First-principles data

## VN (vanadium nitride), film, in (11-20) orientation,, approximately 8 Å thick
PBE results
remark: doubtful
electronic density of states near the Fermi level (within about 0.2 eV): 0.624 states/eV per atom

## TaNb3 (1 1 0) (Fm-3m, No. 225), film thickness 7.0 Å
PBEsol results
electronic density of states near the Fermi level (within about 0.2 eV): 1.394 states/eV per atom

## FeCl2 (P42/mnm)
PBE results
remark: not the ground state; doubtful
electronic density of states near the Fermi level (within about 0.2 eV): 1.183 states/eV per atom

## Heusler Co2FeSi (1 1 0), film thickness 4.0 Å
PBE results
electronic density of states near the Fermi level (within about 0.2 eV): 0.814 states/eV per atom
electron spin polarization in an energy window around EF: -34.67 %
largest local magnetic moment (spin contribution): 2.921 μ_B